First-principles data

[MACE-MPA-0+D3(BJ) (machine-learned potential)] Sb2SSeTe (space group R3m): single-crystal elastic constant C44 = 23.57 GPa, ν (Hill average) = 0.322
[MACE-MPA-0 (machine-learned potential)] HfZr2N3 (space group I4/mmm): single-crystal elastic constant C44 = 104.0 GPa
[PET-OMAD-S (machine-learned potential)] K2Ba3Sr2Ca (space group R3m): single-crystal elastic constant C44 = 3.46 GPa, frequency of the highest optical mode at Γ in the computed cell = 110.3 1/cm, K2Ba3Sr3–K2Ba3Ca3 mixing energy (R3m endmembers as reference) = 8.996 meV/atom
[Stillinger-Weber (force field)] Zn2Cd2Te3Se (space group R3m): single-crystal elastic constant C44 = 20.47 GPa, frequency of the highest optical mode at Γ in the computed cell = 290.2 1/cm, ν (Hill average) = 0.311, longitudinal wave velocity of the polycrystalline aggregate = 3.714 km/s, speed of sound (shear waves, polycrystal) = 1.947 km/s, θD from elastic constants = 209.9 K
[MEAM (force field)] NiCoFe (space group I4mm): single-crystal elastic constant C44 = 84.79 GPa
[MACE-MPA-0 (machine-learned potential)] Mn2ZnAl (space group P4/mmm): single-crystal elastic constant C44 = 118.3 GPa, ν (Hill average) = 0.267, longitudinal wave velocity of the polycrystalline aggregate = 6.053 km/s, speed of sound (shear waves, polycrystal) = 3.414 km/s, θD from elastic constants = 476.5 K
[PET-OMat-S (machine-learned potential)] Sn3TiS8 (space group R-3m): single-crystal elastic constant C44 = 24.30 GPa
[DFT-PBE] Ge3Sn3N8 (space group R-3m): single-crystal elastic constant C44 = 97.96 GPa, frequency of the highest optical mode at Γ in the computed cell = 763.4 1/cm, ν (Hill average) = 0.249, empirically estimated Vickers hardness = 16.40 GPa, longitudinal wave velocity of the polycrystalline aggregate = 6.907 km/s, speed of sound (shear waves, polycrystal) = 3.994 km/s
[DFT-PBEsol] GaAlY2O6 (space group R3): single-crystal elastic constant C44 = 88.37 GPa, frequency of the highest optical mode at Γ in the computed cell = 722.4 1/cm, ν (Hill average) = 0.259, longitudinal wave velocity of the polycrystalline aggregate = 6.766 km/s, speed of sound (shear waves, polycrystal) = 3.857 km/s, θD from elastic constants = 581.0 K
[SevenNet-l3i5 (machine-learned potential)] Pb2CGe (space group R3m): single-crystal elastic constant C44 = 7.90 GPa
[PET-MAD-S 1.6+D3(BJ) (machine-learned potential)] Ga2InAs2Sb (space group P3m1): single-crystal elastic constant C44 = 27.45 GPa, ν (Hill average) = 0.273, empirically estimated Vickers hardness = 4.475 GPa, longitudinal wave velocity of the polycrystalline aggregate = 4.134 km/s, speed of sound (shear waves, polycrystal) = 2.310 km/s, θD from elastic constants = 257.8 K
[DFT-PBEsol] InGaAlSb3 (space group P3m1) (remark: doubtful): single-crystal elastic constant C44 = 22.66 GPa, ν (Hill average) = 0.296, empirically estimated Vickers hardness = 3.476 GPa, longitudinal wave velocity of the polycrystalline aggregate = 3.915 km/s, speed of sound (shear waves, polycrystal) = 2.108 km/s, θD from elastic constants = 223.5 K